Simulation summary

The band of the Si-H stretch of SiH bonded to three Si (one mode per cell) at the reacting site before the step Si-H* + HfCl4 → Si-HfCl3* + HCl on H/Si(100)-(2×1) at 1 ML coverage (one H on each dimerized Si) (A_cell = 1.2 nm²) was studied in r2SCAN+rVV10 (remark: not checked against measurements; this method's intensities are noisy on Si and Ge, and weak ones by twofold or more), where its infrared intensity I_⊥ (per cell, field perpendicular to the surface plane) equals 17 km/mol. Within r2SCAN+rVV10, the band of the rock of CH3 bonded to N (mixed with the antisymmetric deformation of CH3 bonded to N; the highest in wavenumber of 6 such; one mode per cell) at the reacting site after the step O-H* + SiMe2(NMe2)2 → O-SiMe(NMe2)2* + CH4 on amorphous SiO₂ surface model (OH coverage = 4.1 nm⁻²) (A_cell = 1.5 nm²) (remark: not checked against measurements; one small patch, and a learned potential made the glass; the product may have lower forms) is found to have an infrared intensity I_⊥ (per cell, field perpendicular to the surface plane) of 5.0 km/mol.